DFT results

a-InGaZnO$_{4}$ (cooling rate 3 K/ps), O atom (neighbours In at 2.02 Å (which has 5 O), In at 2.05 Å (5 O), In at 2.17 Å (5 O); 2.24 Å from the defect) at an O vacancy (charge +2; the missing O was bonded to 3 In; nearest metals In at 2.3 Å, In at 2.6 Å, In at 2.7 Å, Ga at 2.8 Å and Ga at 3.1 Å)
functional: r2SCAN with a full core hole
remark: such values missed their lab check; a learned potential made the glass
oxygen K-edge absorption threshold shift ΔE relative to the same atom in the absence of the defect: -0.08 eV
O K-edge absorption centroid shift relative to the same atom without the defect: -0.11 eV